DD-PBE0 on HSE06 geometries run on 4H-SiC [P6_3mc, no. 186], oxygen–hydrogen complex (O_i–H_i), 4H polytype, charge 0, spin 1/2, about C1 symmetry, nucleus: C with 4 Si at 1.87 to 1.90 Å, 4.48 Å from the atom with the most spin (remark: this charge is never the stable one) finished: isotropic ¹³C hyperfine coupling constant = 25.4 MHz, ¹³C anisotropic hyperfine parameter b (A∥ = a + 2b) = 1.03 MHz, Voronoi spin population of the atom = 0.012 electrons